1. c-boron nitride, nitrogen monovacancy, charge 0, spin 1/2, about D2d symmetry, nucleus: B with 4 N at 1.56 Å, 2.48 Å from the atom with the most spin, mean of 4 alike: DFT-HSE06 (remark: in a test radical the isotropic part was over 25% off the all-electron value) boron-11 hyperfine tensor eigenvalue closest to zero 6.39 MHz, intermediate-magnitude principal value of the ¹¹B hyperfine tensor 6.63 MHz, ¹¹B hyperfine tensor eigenvalue of largest magnitude 9.12 MHz, core-polarization contribution to the ¹¹B isotropic hyperfine coupling constant -0.09 MHz